formula & symmetry & functional & remark & top optical phonon [cm⁻¹] \\
\hline
Ca6As2Cl3Br3 & P4mm & PET-OMAD-S (machine-learned potential) & without LO-TO splitting & 242 \\